Calculated properties

Compound; Symmetry; Case; Theory; Remark; Result
wurtzite GaN; P63mc; complex formed by a Ca-on-Ga substitution and a Mn-on-Ga substitution, charge +1, spin 1, about Cs symmetry, nucleus: Mn with 4 N at 1.73 to 1.83 Å, part of the defect and with the most spin; PBEsol on HSE06 geometries; not checked against measurements; quadrupole coupling eQVzz/h of ⁵⁵Mn 15.0 MHz
zinc-blende InP; -; Mn-on-In substitution, charge -1, spin 5/2, about Td symmetry, nucleus: Mn with 4 P at 2.48 Å, part of the defect and with the most spin; HSE06 hybrid DFT; not checked against measurements; quadrupole coupling eQVzz/h of ⁵⁵Mn 0.00 MHz
Si2N2O; Cmc21; Mn on Si's site, charge -2, spin 5/2, about C1 symmetry, nucleus: Mn with 1 O at 1.92 Å and 3 N at 1.99 to 2.02 Å, part of the defect and with the most spin; DD-PBE0 on HSE06 geometries; not checked against measurements; quadrupole coupling eQVzz/h of ⁵⁵Mn -30.6 MHz
zinc-blende SiGe; F-43m; Mn on Si's site, an ordered alloy, charge -1, spin 2, about Cs symmetry, nucleus: Mn with 4 Ge at 2.46 to 2.52 Å, part of the defect and with the most spin; HSE06 hybrid DFT; "not checked against measurements; may be spin-contaminated"; "quadrupole coupling eQVzz/h of ⁵⁵Mn 59.9 MHz; field-gradient asymmetry η 0.06"
ZrHfO4; Pc; Mn-on-Hf substitution, polar orthorhombic phase, Hf and Zr in alternate (001) planes, charge -1, spin 2, about C1 symmetry, nucleus: Mn with 6 O at 1.93 to 2.44 Å, part of the defect and with the most spin; HSE06 hybrid DFT; "not checked against measurements; the sign means little, as η is near 1"; "quadrupole coupling eQVzz/h of ⁵⁵Mn -34.6 MHz; field-gradient asymmetry η 0.97"